{"compound": "tetragonal (P42/nmc) ZrO2 with S on 6.25% of the anion sites", "system": "fully relaxed Zr32O60S4 supercell", "method": "r2SCAN+rVV10", "remark": "the tetragonal cell is distorted, and is tetragonal only on average", "Z*(Zr), mean [e]": 5.38, "Z*(O), mean [e]": -2.73, "Z*(S), mean [e]": -1.99}